gallium(III) iodide in R-3, rhombohedral; HSE06; computed E_gap 2.03 eV
HoNiBi in F-43m; PBE (remark: 4f levels left out); computed E_gap 0.19 eV
I1 Ir1 Te1 in F-43m, cubic; HSE06; computed E_gap 1.71 eV
Na1 Sb3 Zn4 in R-3m, rhombohedral; r2SCAN+rVV10; computed E_gap 0.00 eV
Cd3 Fe1 Se4 in P-4m2, tetragonal; HSE06; computed E_gap 1.77 eV
K2Hg2PtCl8 in C2/m; HSE06; computed E_gap 3.22 eV
Ba2 Bi1 Mg1 Sb1 in Cmc2₁, orthorhombic; HSE06; computed E_gap 1.22 eV
AcPtSb in P63/mmc; HSE06; computed E_gap 0.00 eV
O8 Pb1 Sn3 in Pmmm, orthorhombic; r2SCAN+rVV10; computed E_gap 0.93 eV
lutetium oxide hydroxide in P2₁/m, monoclinic; HSE06; computed E_gap 5.61 eV
F6 Hf1 Na1 Tl1 in P4/nmm, tetragonal; r2SCAN; computed E_gap 5.74 eV
Ba1 Be2 La1 Lu1 O6 in Cm, monoclinic; r2SCAN; computed E_gap 3.96 eV
molybdic anhydride in Cmcm, orthorhombic; DD-r2SCANH with spin-orbit coupling; computed E_gap 1.16 eV [lab value: MoO3 (Pnma): band gap = 2.9 eV (crystalline)]
Ag2 Na3 O6 Tl1 in C2/m, monoclinic; HSE06; computed E_gap 1.84 eV
Mn3Co2Si3 in P63/mcm; r2SCAN+rVV10; computed E_gap 0.00 eV
Cl5 K3 V1 in P6₃/mcm, hexagonal; r2SCAN+rVV10; computed E_gap 2.77 eV